Crystal & System & Theory & Remark & Lattice constant a [Å] & Lattice constant c [Å] \\
\hline
wurtzite GaN alloyed with Lu at 33.3% of the cation sites & (0001) film, ε_xx = ε_yy = +1%, single SQS cell (Ga32Lu16N48) & r2SCAN+rVV10 & not checked against measurements & 3.391 & 5.205 \\